First-principles data

formula, system, functional, remark, result
"In-Ga-Zn oxide (amorphous, 1:3:2 metal atomic ratio)", "Zn atom (bonded to 4 O; 3.88 Å from the defect) at an O vacancy (charge 0; the missing O was bonded to 1 In, 2 Ga and 1 Zn; nearest metals In at 1.6 Å, Ga at 2.0 Å, Zn at 2.1 Å, Ga at 2.2 Å and Zn at 3.6 Å)", LAK on r²SCAN geometries, such values missed their lab check; a learned potential made the glass, quadrupole coupling C_Q of ⁶⁷Zn -18.9 MHz
surface reaction HCOOH(ad) → COOH(ad) + H(ad) on ethylbenzene-modified Mo(321) (1.2 molecules nm⁻²), "1.67 nm² cell, PhEt: ethylbenzene", rev-vdW-DF2, not checked against measurements, reaction energy (each species adsorbed separately) -0.62 eV